{"formula": "a-In-Ga-O (cation ratio In:Ga = 2:1)", "case": "O atom (bonded to 3 In and 1 Ga; 2.64 Å from the defect) at interstitial H (charge -1; as H on metal; nearest metals In at 1.8 Å, In at 2.0 Å, Ga at 2.7 Å, In at 3.5 Å and In at 3.6 Å)", "xc": "LAK on r2SCAN geometries", "remark": "such values missed their lab check; a learned potential made the glass; usually not the lowest form at this charge; includes a lasting rearrangement of the glass", "quadrupole coupling C_Q of ¹⁷O [MHz]": 1.05}